DFT results

[DFT (r2SCAN)] BaIn6AlGa (space group P4mm) (remark: doubtful: the cell and its end members may not have kept one structure): enthalpy of mixing ΔH_mix from the P4/mmm end members BaIn6Ga2 and BaIn6Al2 = 0.172 meV atom⁻¹